[LAK on r2SCAN geometries] amorphous In-Zn oxide (In:Zn = 1:2), H atom (of a hydroxyl; nearest O at 0.974 and 2.08 Å; its O has Zn at 2.07 Å (which has 4 O), In at 2.17 Å (5 O), Zn at 2.21 Å (4 O)) at an O vacancy holding two H (charge +2; as one H on metal and a hydroxyl; the missing O was bonded to 2 In and 2 Zn; nearest metals In at 2.1 Å, Zn at 2.1 Å, Zn at 2.4 Å, In at 2.8 Å and Zn at 3.0 Å) (remark: such values missed their lab check, which had only other elements; a learned potential made the glass): quadrupole coupling C_Q of ²H = 0.269 MHz, field-gradient asymmetry η = 0.03